At the PBEsol level, hexagonal Ir3Ni (11-20) (P-6m2, no. 187) (slab thickness = 6.7 Å) shows a surface formation energy of 3.13 J m-2.
According to LDA, tetragonal PdNiGe (P4/nmm, no. 129) has a theoretical VBM–CBM gap of 0.00 eV.
At the MACE-MPA-0 (machine-learned potential) level, orthorhombic Ba5Se4Te (Immm, no. 71) shows an atomic volume of 38.5 A^3/atom.
At the SevenNet-l3i5 (machine-learned potential) level, hexagonal RuNi2Cu (P-6m2, no. 187) shows a lowest zone-centre optic mode frequency (negative when imaginary) of 71.60 cm^-1.